First-principles data

Ti3MoGa4 (Pmn21) by r2SCAN => σ_abs/V for a small spherical nanoparticle in water at λ = 400–700 nm 12 μm²/μm³, σ_abs/V for a small spherical nanoparticle in water at λ = 700–1350 nm 4.8 μm²/μm³
NbCuZnAl (Pmmm) by r2SCAN => Cu–Zn nearest-neighbor distance 2.71 Å, Nb–Al nearest-neighbor distance 2.71 Å